Simulation summary

MgV2O6 in C2/c by DFT (r2SCAN) → net magnetic moment μ 0.00 μB/atom
CrMn5RhIr5Pd in I4mm by DFT (r2SCAN) → net magnetic moment μ 0.00 μB/atom
Cd5Fe6O14 in Cmc21 by DFT (r2SCAN) → net magnetic moment μ 0.00 μB/atom
TaMo2Te5I in Pmmn by r2SCAN+rVV10 → net magnetic moment μ 0.00 μB/atom
Na2Li4Mg10O13 in R-3m by r2SCAN+rVV10 → net magnetic moment μ 0.00 μB/atom
PrBr2Cl in P21/m by r2SCAN+rVV10 (remark: 4f moments left out) → net magnetic moment μ 0.00 μB/atom
Y5Ru3 in P4/ncc by DFT (r2SCAN) → net magnetic moment μ 0.00 μB/atom
CoGa2 in Fddd by DFT (r2SCAN) → net magnetic moment μ 0.33 μB/atom
Sr2ThSi4O12 in P4/nbm by DFT (PBEsol) → net magnetic moment μ 0.00 μB/atom
HgCdBe3Se5 in Cc by r2SCAN+rVV10 → net magnetic moment μ 0.00 μB/atom
spinel ZnAl2S4 by r2SCAN+rVV10 → net magnetic moment μ 0.00 μB/atom
Sc3RuBr4 in Pnma by r2SCAN+rVV10 → net magnetic moment μ 0.00 μB/atom
CdHPO3 in R-3 by DFT (r2SCAN) → net magnetic moment μ 0.00 μB/atom
MgZn2BeTe4 in Pmn21 by r2SCAN+rVV10 → net magnetic moment μ 0.00 μB/atom
CsSi in I41/acd by r2SCAN+rVV10 → net magnetic moment μ 0.00 μB/atom
LiAgCaZrF8 in C2 by hybrid DFT (HSE06) → net magnetic moment μ 0.00 μB/atom